Computed values

crystal & symmetry & case & method & remark & result \\
\hline
SnSiGe2 & R3m & neutral Ge-on-Si antisite (site 1 of 2), 32-atom cell & DFT-r2SCAN & - & electronic density of states near the Fermi level (within about 0.4 eV) 0.053 states/eV per atom \\
lanthanum yttrium oxide & C2/m & (001) slab, 5.7 Å thin film & vdW-DF-C09 & doubtful: it includes the strain energy of another functional's geometry & surface energy per unit area 1.03 J m⁻² \\